Computed values

Formula & Space group & Case & Theory & Remark & Result & experiment \\
\hline
Sn$_{2}$PbSrO$_{6}$ & Imm2 & V$_{Sn}^{0}$, 30-atom simulation cell & DD-r2SCANH & doubtful & theoretical largest spacing between adjacent energy levels near the Fermi level 1.708 eV & - \\
Pt$_{4}$MnLa$_{2}$Si$_{3}$ & P$\bar{4}$m2 & La$_{i}^{0}$, pure-element reservoirs, 30-atom supercell & PBEsol & not the ground state & formation enthalpy 3.86 eV & - \\
MoKCs$_{2}$BrCl$_{5}$ & I4mm & - & HSE06 & doubtful & average electron effective mass 1.84 mₑ & - \\
Mg2SiO4 & Fddd & (010) surface, 4.7 Å film & HSE06 & - & theoretical minimum direct energy gap 5.233 eV & bulk Mg2SiO4 (forsterite, Pnma): optical gap 7.5 eV (single crystal, onset of absorption, possibly excitonic, band gap may be higher, optical transmission) \\